Task: estimate the OFR2 result for Hf2IrAl3 in No. 166.
Answer: density of states within about 0.4 eV of the Fermi level 0.633 states/eV per atom

Q: What does DFT-PBEsol give for a platinum-on-cobalt substitution (next to 7 Si) in Ru3Co5Si8 in No. 146 (1 out of 10)?
A: The lattice constant a is 6.417 Å, the lattice constant c is 15.77 Å, the mean distance from the doped site to its 7 nearest neighbours is 2.498 Å and the change in volume per atom is 1.689 %.

Q: What does DFT-r2SCAN give for the (100) surface of Hf2Ta3Si4 in P21/c (12.8 Å film)?
A: The work function is 4.72 eV.

Q: What does DFT-HSE06 give for the (010) surface of MgCd2SSe2 in Imm2 (12.6 Å film)?
A: The calculated band gap is 2.59 eV.

Task: estimate the DFT-HSE06 result for neutral antisite zinc on the aluminum sublattice (site 2 of 2) in ZnAl4O7 in No. 15 (cell size N_atoms = 48).
Answer: mean outward shift of the defect site's first shell of neighbours 0.164 Å and largest shift of a host atom 0.272 Å

Q: What does DFT-PBEsol give for an antimony-on-silicon substitution (4-fold site) in Ca2CuZn4Si3 in No. 21 (1 out of 9)?
A: The density of states within about 0.4 eV of the Fermi level is 0.251 states/eV per atom.

Task: estimate the DFT-r2SCAN result for a copper-on-palladium substitution in CaPdAl6 in No. 123 (1 out of 4).
Answer: substitution energy 1.52 eV

Q: What does DFT-r2SCAN give for a tungsten-on-chromium substitution in NbCrN in No. 129 (1 out of 8)?
A: The density of states within about 0.4 eV of the Fermi level is 0.359 states/eV per atom.